Calculations on the recoil ejection of NH from the surface of OH/NH-terminated β-Si3N4(0001) (6.0 and 6.0 nm⁻², respectively) (center-of-mass impulse on NH along the outward normal, with its N atom 1.35 Å below the highest atom and 2 N-Si bonds to the substrate, cell area 1.50 nm², T = 0 K) with DFT (r2SCAN) yield a mean length of its N-Si bonds to the surface (before the kick) of 1.73 Å, a N-H bond length within the group (before the kick) of 1.02 Å, a total Bader charge of the group (before the kick) of -1.52 e, a Bader charge of the kicked N (before the kick) of -2.00 e and a mean Bader charge of the Si bonded to it (before the kick) of 3.09 e.